Q: What does r2SCAN+rVV10//PBE0-D3(BJ) give for the gas-phase reaction Al(EtCp)(CH3)2 → Al(EtCp) + C2H6 (remark: not checked against measurements)?
A: The ΔH_rxn at 298 K is 69.2 kJ mol⁻¹.

Task: estimate the PBE0-D3(BJ)//ωB97X-D3(BJ) result for the gas-phase oxidative addition Rh(EtCp)(CO) + NH3 → RhH(EtCp)(NH2)(CO) (remark: the same calculation in ωB97M-V missed its lab check on transition metals' reaction enthalpies).
Answer: heat of reaction ΔH at 298 K -53.8 kJ mol⁻¹

Q: What does CCSD(T)//ωB97X-D3(BJ) give for the gas-phase reaction of Ru(CO)4 with SiH2Cl2 giving the oxidative-addition product RuH(SiHCl2)(CO)4 (remark: the same calculation in ωB97M-V missed its lab check on transition metals' reaction enthalpies)?
A: The heat of reaction ΔH at 298 K is -158.3 kJ mol⁻¹.

Q: What does r2SCAN+rVV10//PBE0-D3(BJ) give for the gas-phase reaction CH3CH(CH3)NH2 → CH3CHCH2 + NH3 (remark: not checked against measurements)?
A: The ΔH_rxn at 298 K is 68.0 kJ mol⁻¹.

Task: estimate the CCSD(T)//ωB97X-D3(BJ) result for gas-phase ligand exchange between MoO2Br2 and Zn(C2H5)2 to form MoO2(C2H5)Br and Zn(C2H5)Br (remark: not checked against measurements).
Answer: heat of reaction ΔH at 298 K -55.7 kJ mol⁻¹

Task: estimate the PBE0-D3(BJ) result for the gas-phase reaction GeH3(OiPr) → GeH2 + iPrOH (remark: not checked against measurements).
Answer: heat of reaction at 298 K (ΔH, negative if exothermic) 172.3 kJ mol⁻¹ and entropy of reaction, ΔS_rxn (T = 298 K, P = 1 bar) 157 J/(mol K)

Q: What does optB88-vdW//PBE0-D3(BJ) give for the gas-phase reaction CH3C(O)CHO → OCHCO + CH3 (remark: not checked against measurements)?
A: The ΔH_rxn at 298 K is 312.6 kJ mol⁻¹.

Task: estimate the CCSD(T)//ωB97X-D3(BJ) result for the reaction MoO2Cl2(g) + SiHCl3(g) → MoO2(SiCl3)Cl(g) + HCl(g) (remark: not checked against measurements; a species has a lower, rearranged form).
Answer: heat of reaction ΔH at 298 K 114.9 kJ mol⁻¹